Within ωB97M-V//ωB97X-D3(BJ), the gas-phase dissociation InMe2(nBu)⁺ → InMe2 + nBu⁺ (rearranged) (remark: not checked against measurements) is found to have a D(0 K) of 2.03 eV.